Calculated properties

- Bi2GaHfTa2Zr3 in Amm2: DFT-PBEsol (remark: doubtful: the reference from which the result counts may be unsound) energy of mixing from Hf3Zr3GaBi2 and Ta3Zr3GaBi2 in the P-62m structure -1.869 meV/atom
- Bi2GaHf2TaZr3 in Amm2: DFT-PBEsol (remark: doubtful: the reference from which the result counts may be unsound) energy of mixing from Hf3Zr3GaBi2 and Ta3Zr3GaBi2 in the P-62m structure -4.151 meV/atom